gas-phase reaction Si(CH3)3(OCH3) + Si(NH2)(OSiH3)3 → Si(CH3)3(NHSi(OSiH3)3) + CH3OH, second reactant: a molecular model of an amino group on oxide; surface modeled: silicon oxynitride / transition-state theory with Eckart tunneling on PW6B95-D3(BJ)//ωB97X-D3(BJ) (remark: not checked against measurements) / log10 of the high-pressure-limit rate constant (cm³ molecule⁻¹ s⁻¹) at 100 °C: -37.2 / log10 of the high-pressure-limit rate constant (cm³ molecule⁻¹ s⁻¹) at 200 °C: -33.3 / log10 of the high-pressure-limit rate constant (cm³ molecule⁻¹ s⁻¹) at 300 °C: -30.7 / log10 of the high-pressure-limit rate constant (cm³ molecule⁻¹ s⁻¹) at 400 °C: -28.8
gas-phase protolysis Rh(Me-amd)(CO)2 + HCl → RhCl(CO)2 + HMe-amd, HMe-amd: N,N'-dimethylacetamidine, Me-amd: N,N'-dimethylacetamidinate / transition-state theory with Eckart tunneling on r2SCAN-D4//ωB97X-D3(BJ) (remark: the same calculation in ωB97M-V missed its lab check on rates; overstated, as the saddle lies below the reactants; the pair may be trapped as a complex) / log10 of the high-pressure-limit rate constant (cm³ molecule⁻¹ s⁻¹) at 100 °C: -14.3 / log10 of the high-pressure-limit rate constant (cm³ molecule⁻¹ s⁻¹) at 200 °C: -12.7 / log10 of the high-pressure-limit rate constant (cm³ molecule⁻¹ s⁻¹) at 300 °C: -12.2 / log10 of the high-pressure-limit rate constant (cm³ molecule⁻¹ s⁻¹) at 400 °C: -12.4